Crystal, Symmetry, Case, Method, Remark, Surface energy γ [J m-2]
Ruddlesden-Popper Sr2TiO4, I4/mmm, "(100) surface, 3.9 Å film", GGA-PBEsol, -, 0.86
BaCrO4, Cmcm, "(100) surface, 7.7 Å film", r²SCAN, -, 0.25
(100) Rh8Ru surface, I4/mmm, t_film = 8.0 Å, HSE, doubtful: it includes the strain energy of another functional's geometry, 2.55
Y3NiZn2Al3, P-62m, "(10-10) surface, 12.0 Å film", optB86b-vdW, doubtful: it includes the strain energy of another functional's geometry, 1.47
(10-10) RhTiAs surface, P-62m, t_film = 22.3 Å, r2SCAN+SOC, doubtful: it includes the strain energy of another functional's geometry, 1.99
(001) CuBaSi surface, P213, t_film = 13.1 Å, HISS, doubtful: it includes the strain energy of another functional's geometry, 0.73
LaAgOSe, P4/nmm, "(101) surface, 11.2 Å film", HSE, -, 0.72
(11-20) GaHf4GeC2 surface, P-6m2, t_film = 8.2 Å, HSE, doubtful: it includes the strain energy of another functional's geometry, 2.42
BaMgY2O5, Immm, "(100) surface, 5.6 Å film", TPSS, doubtful: it includes the strain energy of another functional's geometry, 1.29
ScCuOS, P4/nmm, "(100) surface, 3.6 Å film", LDA, doubtful: it includes the strain energy of another functional's geometry, 0.87
(010) KCl2 surface, C2/m, t_film = 8.7 Å, MACE-MPA-0 (machine-learned potential), -, 0.24
(110) half-Heusler BiNiSc surface, -, t_film = 6.5 Å, MACE-MPA-0 (machine-learned potential), -, 1.05
ZnInSn, F-43m, "(110) surface, 13.9 Å film", MACE-MPA-0 (machine-learned potential), -, 0.37
(010) Rh3Mg2Si surface, Cmmm, t_film = 12.7 Å, GGA-PBEsol, -, 2.01
(010) Bi3AsSe3 surface, P21/m, t_film = 8.4 Å, MACE-MPA-0+D3(BJ) (machine-learned potential), -, 0.46
(010) Cs2Se surface, Fdd2, t_film = 14.4 Å, HSE, doubtful: it includes the strain energy of another functional's geometry, 0.04